Calculated properties

Calculations on the (311) surface of RhCo3 in Pm-3m (6.5 Å film) with PBEsol yield an average nearest-neighbor distance ⟨d_NN⟩ of 2.392 Å, a film thickness (nucleus to nucleus) of 5.204 Å and a minimum interatomic distance of 2.314 Å. Calculations on the (10-11) surface of Fe6Ga in R-3m (10.2 Å film) with r2SCAN yield an average nearest-neighbor distance ⟨d_NN⟩ of 2.381 Å, a film thickness (nucleus to nucleus) of 9.514 Å and a minimum interatomic distance of 2.311 Å. Calculations on a (001) film of Sr2TcO4 (about 13 Å thick, with Ca for the outermost Sr) with PBEsol yield an average nearest-neighbor distance ⟨d_NN⟩ of 2.126 Å, an out-of-plane distance between the outermost atoms of 10.54 Å and a nearest-neighbour separation between a substitutional atom and the host film of 2.571 Å. Calculations on the tetragonal BrCl3Cs2Sn(100) surface in I4mm (film 8.2 angstroms in thickness) with HSE06 yield an average nearest-neighbor distance ⟨d_NN⟩ of 3.012 Å, a film thickness (nucleus to nucleus) of 5.657 Å and a minimum interatomic distance of 2.697 Å.